Simulation summary

[PET-OMat-S (machine-learned potential)] Ti₂TaNb₃N₆ (Cm), +1.2% (100) biaxial strain: mean atomic volume = 10.8 Å³/atom